- hexagonal Zr₂BTe (P6₃/mmc): LDA density of states N(E) averaged over approximately EF ± 0.2 eV 0.524 states/eV per atom
- tetragonal PdPtNi₂GeSi (P4mm), -2.4% axial strain in the [110] direction: SG4 density of states N(E) averaged over approximately EF ± 0.2 eV 0.188 states/eV per atom, strain energy Es 6.385 meV/atom, longitudinal stress in uniaxial tension (+) or compression (−) -6.746 GPa
- tetragonal ZnCo₃Al₂ (P4/mmm): HISS density of states N(E) averaged over approximately EF ± 0.2 eV 0.184 states/eV per atom
- tetragonal TiAlC (P4/nmm): LAK density of states N(E) averaged over approximately EF ± 0.2 eV 0.445 states/eV per atom
- Ta2TiWC3 (R3m): r2SCAN density of states N(E) averaged over approximately EF ± 0.2 eV 0.449 states/eV per atom
- monoclinic BaNi₂Al₂ (C2/m), at the lattice parameters of BaNi₂Ga₂: HSE06 density of states N(E) averaged over approximately EF ± 0.2 eV 0.469 states/eV per atom
- Pd2CuSn4 (R-3m), at 2 GPa: r²SCAN+SOC density of states N(E) averaged over approximately EF ± 0.2 eV 0.339 states/eV per atom
- orthorhombic La₃As₂S (Immm): vdW-DF3-opt1 density of states N(E) averaged over approximately EF ± 0.2 eV 0.296 states/eV per atom
- orthorhombic Al₄NAs₃ (Amm2), biaxially strained by +3% in the (010) plane: AM05 (remark: doubtful: the average over energy may be far from the value at the Fermi level itself, and can even change the other way) density of states N(E) averaged over approximately EF ± 0.2 eV 0.124 states/eV per atom
- Sc2TiN3 (Immm): PBEsol density of states N(E) averaged over approximately EF ± 0.2 eV 0.230 states/eV per atom
- C11b Cr2Al (I4/mmm), +2% uniaxial strain along [100]: HSE06 density of states N(E) averaged over approximately EF ± 0.2 eV 0.468 states/eV per atom, average Fermi velocity 4.863 10⁵ m/s, strain energy Es 5.494 meV/atom, longitudinal stress in uniaxial tension (+) or compression (−) 6.762 GPa
- cubic TiPt₂In (Fm-3m), at the lattice parameters of TiNi₂In: r2SCAN density of states N(E) averaged over approximately EF ± 0.2 eV 0.661 states/eV per atom, average Fermi velocity 4.377 10⁵ m/s